DFT results

- BiSb3Te2Se4, sheet: HSE06@PBE (remark: doubtful) IP 5.5 eV
- Sb2Se2Te (R-3m), sheet, 2 layers: HSE03 IP 5.3 eV
- mercury zinc telluride HgZn2Te3 (P3m1, trigonal), (11-20) slab, 6.6 Å film: PBEsol IP 5.1 eV
- Zn3SSe2 (Cmc21, orthorhombic), (100) slab, 11.7 Å film: PBE+D3(BJ) IP 5.9 eV
- B1 AgCl, (001) slab, 11.2 Å film: PBE0@PBE IP 7.2 eV; vs experimental value: AgCl (Fm-3m): ionisation energy 7.55 eV (UPS)
- CdCl2-type CoCl2, nanosheet, 3 layers: MS2 IP 6.9 eV
- ordered Sn0.5Si0.5O2 (Cmmm, orthorhombic), (010) slab, 12.9 Å film: HSE06@PBE IP 8.6 eV
- SnPbSeTe (P4/nmm, tetragonal), (100) slab, 4.4 Å film: r2SCAN IP 4.8 eV
- ordered SnSe1.25S0.75 (Cm, monoclinic), nanosheet, 3 layers: LDA (remark: doubtful) IP 6.2 eV
- PbSnSSe (R3m), (11-20) surface, 8.5 Å film: HSE06@PBE IP 4.9 eV
- beta-Si3N4 (P63/m, hexagonal), (0001) slab, 4.4 Å film: LDA IP 6.1 eV
- rocksalt LiH, (110) slab, 5.7 Å film: LDA IP 4.6 eV